Q: What does DFT-PBEsol give for a half-Heusler TaPtGa(311) slab (remark: may be polar)?
A: The surface energy γ is 2.41 J/m^2.

Q: What does DFT-r2SCAN give for an Al1 Ge1 Si2 W2(001) slab (space group No. 39)?
A: The surface energy γ is 2.14 J/m^2.